DFT results

NH2-terminated α-cristobalite SiO2(101) (4.9 NH2/nm²), MoCl5 adsorbed, 1.63 nm² slab cell, gas phase at 10 Pa; transition-state theory on optB88-vdW//r²SCAN+rVV10 (remark: not checked against measurements; the slab has a lower form; the surface is metastable, as it has a lower form); log10(equilibrium coverage) of the molecularly adsorbed species at 250 °C, as a fraction of sites and with reactions neglected -0.1
Cu_i in amorphous TaB2, relaxed from the largest voids, site-averaged; RPBE on r²SCAN geometries (remark: not checked against measurements; a learned potential made the glass); incorporation energy with respect to bulk Cu 0.66 eV
the reaction cyclo[CH(SiCl3)CHCHCHCH]* → cyclo[CH(SiCl2)CHCHCHCH]* + Cl* on Ni/Si-terminated NiSi(111); harmonic transition-state theory on rev-vdW-DF2 (remark: this method missed its lab check on barriers); log10 of the forward rate constant in s⁻¹ at 200 °C 1.7; log10 of the forward rate constant in s⁻¹ at 300 °C 3.7; log10 of the forward rate constant in s⁻¹ at 400 °C 5.1; 300 °C reverse rate constant per site at unit coverages, log10(k/s⁻¹) -6.7; reactive sticking coefficient at 300 °C (log10) -0.1
Al8Mo3 (space group C2/m), Al vacancy, the 4i Al site whose nearest neighbor is Al at 2.68 Å, cell with β = 101°; r2SCAN; relaxation volume V_rel calculated with a supercell of 220 lattice sites -5.2 Å^3; vacancy-to-nearest-Al distance 2.50 angstrom
the Σ11 (332)[1-10] symmetric tilt grain boundary in L12 Al3Sc; r2SCAN (remark: not checked against measurements; a lower structure may exist; may depend on the cell's size); grain boundary energy (γgb) 0.91 J/m^2; ΔV/A 0.31 angstrom
amorphous Ga2O3, O atom (bonded to 3 Ga; 3.52 Å from the defect) at an O vacancy (charge +2; the missing O was bonded to 3 Ga; nearest metals Ga at 2.1 Å, Ga at 2.4 Å, Ga at 3.0 Å, Ga at 3.2 Å and Ga at 3.5 Å); LAK on r²SCAN geometries (remark: such values missed their lab check; a learned potential made the glass; the structure isn't a minimum in HSE06; includes a lasting rearrangement of the glass); C_Q(¹⁷O) 5.61 MHz
HfSi (space group Pnma, orthorhombic), nitrogen interstitial defect; RPBE (remark: not checked against measurements); relative formation energy of N (most stable site = 0) under extreme Hf-rich conditions, at which a native defect forms at no energy cost 2.19 eV; relative formation energy of N (most stable site = 0) under extreme Si-rich conditions, at which a native defect forms at no energy cost 0.01 eV; defect formation energy relative to the lowest-energy N site, with chemical potentials halfway between their extremes 0.50 eV
GaN (P63mc) with Be on 2.78% of the Ga sites (1.2×10²¹ cm⁻³), periodic array of neutral dopants, at the undoped r2SCAN lattice, no spin-orbit coupling; TASK on r²SCAN geometries (remark: not checked against measurements); Fermi level position below the valence band maximum 0.154 eV; depth of the Fermi level below the CBM 3.150 eV
aqueous-phase complexation reaction TaO(OH)3(H2O)2 + C10H16N2O8 ⇌ Ta(C10H12N2O8)(OH)(H2O) + 4 H2O, ligand, in any protonation state: ethylenediaminetetraacetate; ωB97M-V/C-PCM//B3LYP-D4 with no outer waters (remark: not checked against measurements, and ωB97M-V/SMD's mean absolute error on binding constants is 8.1 log units); common logarithm of the reaction equilibrium constant at 25 °C 25.8
clean (110) facet of Mo, reaction Mo(PhEt)2 → C16H19Mo* + H* (by C-H scission; Mo(PhEt)2 = bis(ethylbenzene)molybdenum) at a full inhibitor layer of butylphosphonic acid (bound by BuPO3H2 → PC4H10O3* + ½ H2; 5.9 per nm²), less one molecule per cell,, 1.54 nm² slab cell, gas phase at 10 Pa; transition-state theory on rev-vdW-DF2//r²SCAN+rVV10 (remark: not checked against measurements; a structure isn't fully relaxed; from a constrained structure, not a true saddle; the reference layer relaxed to a lower form; with estimated vibrations); Arrhenius parameter Ea for the rate constant from the adsorbed state at 250 °C 4.89 eV; log10(k/s⁻¹) from the adsorbed state at 250 °C -34.6; log10 of the reaction probability per surface collision at 250 °C -49.7
the reaction Ni(acac)* → Ni(CH3C(O)CHC(CH2)O)* + H* on Si-terminated NiSi2(111), acac: acetylacetonate; harmonic transition-state theory on rev-vdW-DF2 (remark: this method missed its lab check on barriers; the barrier may be far too high, as the path may not begin at the reactant's lowest pose); log10 of the forward rate constant in s⁻¹ at 200 °C 1.0; log10 of the forward rate constant in s⁻¹ at 300 °C 3.2; log10 of the forward rate constant in s⁻¹ at 400 °C 4.6; 300 °C reverse rate constant per site at unit coverages, log10(k/s⁻¹) 2.1
α-Al2O3 (space group R-3c, rhombohedral), cobalt interstitial defect, total spin moment of 2 μB in the +3 charge state and 3 μB in the +2 charge state, with a metastable structure in the +3 charge state; HSE06 (remark: a lower electronic state was found; such values missed their lab check); E_rel (q = +3, from the q = +2 geometry) 1.33 eV; Huang-Rhys parameter for charge state +3, from the relaxed geometry of charge state +2 17; energy of the effective phonon mode at charge +3, 1D configuration coordinate for the +3/+2 transition 73 meV; E_rel (q = +2, from the q = +3 geometry) 1.49 eV; Huang-Rhys parameter for charge state +2, from the relaxed geometry of charge state +3 18; energy of the effective phonon mode at charge +2, 1D configuration coordinate for the +3/+2 transition 74 meV
the gas-phase dissociative ionization e⁻ + YMe3 → YMe2⁺ + CH3 + 2 e⁻; r²SCAN-D4//ωB97X-D3(BJ) (remark: not checked against measurements); 0 K thermochemical threshold energy 8.28 eV
the reaction HCl* → Cl* + H* on Si-terminated Mo3Si(110); optB88-vdW//rev-vdW-DF2 (remark: the same calculation in rev-vdW-DF2 missed its lab check; the saddle is mainly another motion than the bond's breaking); forward activation barrier from the adsorbed reactant 0.05 eV; ETS relative to the gas-phase reactant -0.25 eV
NH2/NH-terminated amorphous Si3N4 (4.3 NH2/nm², 4.3 NH/nm²), (1-ethyl-1,4-cyclohexadiene)(ethylbenzene)ruthenium adsorbed on a full inhibitor layer of acetic acid (bound by AcOH + NH2* → C2H3O2* + NH3; 4.3 per nm²), 1.16 nm² slab cell, gas phase at 10 Pa; transition-state theory on r²SCAN+rVV10 (remark: not checked against measurements; crowded by its periodic images; one patch of a glass that a learned potential made; the slab has a lower form; with estimated vibrations); log10(equilibrium coverage) of the molecularly adsorbed species at 250 °C, as a fraction of sites and with reactions neglected -6.8
clean Si(001)-2×1, strained by −3.0% in its plane, reaction SiH3CH3(g) → SiH2CH3* + H* (dissociative adsorption) at the two atoms of one dimer (bare Si and bare Si), 2.22 nm² cell; transition-state theory on rev-vdW-DF2//r²SCAN+rVV10 (remark: r2SCAN+rVV10 missed its lab check on barriers); log10 r (r in s⁻¹ per free site), from the gas phase at 1 Torr and 400 °C 2.4; log10 r (r in s⁻¹ per free site), from the gas phase at 1 Torr and 600 °C 2.4; log10 r (r in s⁻¹ per free site), from the gas phase at 1 Torr and 800 °C 2.4; log10 r (r in s⁻¹ per free site), from the gas phase at 1 Torr and 1000 °C 2.4; log10 k (s⁻¹) for barrier crossing from the adsorbed state, 400 °C 9.5; log10 k (s⁻¹) for barrier crossing from the adsorbed state, 600 °C 10.2